{"formula": "aqueous cleavage of the Si-O bond of Si(CH3)-O at a corner of the cage Si4O6, whose other corners bear H (a cluster model of a low-k organosilicate) by HF with H3O⁺", "case": "associative reaction path, 1 M etchant as a preformed complex, 3 added explicit waters", "xc": "LC-ωPBE-D3(BJ)/SMD//B3LYP-D4", "remark": "this method missed its lab check; in ωB97M-V/SMD it lies below a neighboring minimum, so is no barrier from that side", "Gibbs energy of the first transition state relative to the separated reactants (Si-F forms and 2 H transfers, 25 °C) [kJ/mol]": 69.0}